Sb2O2(SO4) in C2 by DFT (PBE) => total magnetic moment per atom 0.00 μB/atom
AuPt3Ni2Mn2 in #47 by DFT (PBE) => total magnetic moment per atom 1.19 μB/atom
Y2BaF8 in #12 by r²SCAN+rVV10 => total magnetic moment per atom 0.00 μB/atom
CuMgMn3Ti3O12 in P1 by DFT (r2SCAN) (remark: the magnetic order is undecided) => total magnetic moment per atom 0.30 μB/atom
Al2Fe3Si3 in #2 by DFT (PBE) => total magnetic moment per atom 0.00 μB/atom
Tl4TeO5 in #76 by r²SCAN+rVV10 => total magnetic moment per atom 0.00 μB/atom
TiAg2F7 in #4 by r²SCAN+U => total magnetic moment per atom 0.00 μB/atom
HfBaLi2Si2O8 in #147 by hybrid DFT (HSE06) => total magnetic moment per atom 0.00 μB/atom
Tl2S in #147 by HSE06+D3 => total magnetic moment per atom 0.00 μB/atom
ScLaSrO4 in #39 by DFT (PBE) => total magnetic moment per atom 0.00 μB/atom
GaCuMg in #62 by DFT (r2SCAN) => total magnetic moment per atom 0.00 μB/atom
double perovskite ReCoSr2O6 by DFT (r2SCAN) => total magnetic moment per atom 0.00 μB/atom